First-principles data

CaAuCuSi$_{2}$ (space group I$\bar{4}$m2, no. 119) | SOGGA11 | heat of formation -0.5 eV per atom
ordered K$_{2}$S$_{0.5}$Se$_{0.5}$ (space group C2/m, no. 12) | r2SCAN+rVV10 | heat of formation -1.2 eV per atom
HfZr$_{3}$CN$_{3}$ (space group P3m1, no. 156) | hybrid DFT (HSE06) (remark: doubtful: it includes the strain energy of another functional's geometry) | heat of formation -1.5 eV per atom
Rb$_{2}$Ra$_{2}$SO$_{2}$ (space group C2/m, no. 12) | hybrid DFT (HSE06) | heat of formation -1.7 eV per atom
YLiO2 (space group R-3m) | MACE-MPA-0 (machine-learned potential) | heat of formation -3.0 eV per atom
HgPb$_{2}$I$_{4}$ (space group C2/m, no. 12) | hybrid DFT (HSE06) (remark: doubtful: it includes the strain energy of another functional's geometry) | heat of formation -0.7 eV per atom
Al$_{5}$PN$_{2}$Sb$_{2}$ (space group Imm2, no. 44) | DFT (r2SCAN) | heat of formation -0.4 eV per atom
monoclinic wolframite-type copper tungstate | hybrid DFT (HSE06) (remark: not the ground state) | heat of formation -1.6 eV per atom [experimental value: CuWO4 (P-1): formation enthalpy = -1105 kJ/mol (298 K)]
La$_{2}$NiZn (space group Amm2, no. 38) | DFT (r2SCAN) | heat of formation -0.3 eV per atom
CdZnSnSe$_{4}$ (space group I$\bar{4}$, no. 82) | PET-MAD-S 1.6 (machine-learned potential) | heat of formation -0.6 eV per atom
ordered In$_{1.5}$Al$_{0.5}$Se$_{3}$ (space group R3, no. 146) | DFT (PBEsol) | heat of formation -0.5 eV per atom
TiPtAuZn (space group I-4m2) | DFT (r2SCAN) | heat of formation -0.6 eV per atom
Cu$_{2}$GeCl$_{6}$ (space group R$\bar{3}$, no. 148) | r2SCAN+D3(BJ) | heat of formation -0.8 eV per atom
Hg$_{3}$ZnS$_{2}$Te$_{2}$ (space group Amm2, no. 38) | DFT (LDA) | heat of formation -0.3 eV per atom
Cu2CdPbTe4 (space group I-42m) | DFT (r2SCAN) | heat of formation -0.2 eV per atom
GaAl3N2Sb2 (space group Cmm2) | r2SCAN+D3(BJ)+SOC | heat of formation -0.4 eV per atom